Simulation summary

1. rhombohedral KMnP3O9 in R3: r2SCAN+U ab-plane effective electron mass 0.57 m_0, electron mass parallel to the c-axis 0.55 m_0
2. monoclinic CaVMoO6 in Cc: r2SCAN+U electron effective mass along a 4.5 m_0, me* along b 11 m_0